CaRh4O8 (R-3m) was studied in r²SCAN, where its ε″ (interband, 0.5 eV) equals 5.6, its ε″ (interband, 0.75 eV) equals 3.5, its ε″ (interband, 1 eV) equals 2.7, its ε″ (interband, 1.25 eV) equals 2.3, its ε″ (interband, 1.5 eV) equals 1.2 and its ε″ (interband, 2 eV) equals 0.53.
Sr3YIrO6 (R-3c) was studied in r2SCAN shifted to the HSE06 gap, where its absorption threshold for vertical transitions at α = 1 μm⁻¹ equals 3.91 eV, its calculated absorption onset relative to the band gap equals 0.02 eV, its absorption threshold for vertical transitions at α = 10 μm⁻¹ equals 4.14 eV, its 589 nm absorption coefficient due to k-conserving transitions equals 0.00 per μm and its theoretical maximum power conversion efficiency of a 0.5 μm thick solar cell from direct absorption equals 0.1 %.
SrSn2S4 (Pnma) was studied in r2SCAN+rVV10, where its shear modulus equals 12.1 GPa, its Young's modulus of elasticity equals 32.9 GPa, its Poisson's ratio equals 0.36, its volumetric mass density equals 3.69 g/cc, its incompressibility K equals 38.9 GPa and its universal elastic anisotropy index equals 0.55.
Within r²SCAN, Y2MgIr5B2 (P4/mbm) is found to have a plasma frequency of 3.48 eV, a √⟨v_F²⟩ of 4.75 ×10⁵ m/s, a ρλ of 21.3 ×10⁻¹⁶ Ω m², a lowest free-carrier plasma energy of 3.27 eV, a Drude plasma energy (maximum over directions) of 3.86 eV and a ρλ along the most favorable axis of 17.6 ×10⁻¹⁶ Ω m².
Within r²SCAN, CsPbCuF6 (Imma) is found to have an electron effective mass along a of 2.1 m_0, an electron m* (∥ c) of 17 m_0 and a me* along b of 23 m_0.
Sc2Ir3Si (R-3m) was studied in r²SCAN, where its orbital-resolved DOS at EF for Sc 3d (eV⁻¹ per Sc atom) equals 0.49, its orbital-resolved DOS at EF for Ir 5d (eV⁻¹ per Ir atom) equals 0.47 and its orbital-resolved DOS at EF for Si 3p (eV⁻¹ per Si atom) equals 0.29.
Li4RaAs2 (R-3m) was studied in r²SCAN, where its mh (∥ ab) equals 0.58 m_0 and its hole mass parallel to the c-axis equals 1.6 m_0.
Within r²SCAN, Hf2TiNi2Pd2P4 (Pm) is found to have a N(EF) with SOC of 0.14 per eV per atom.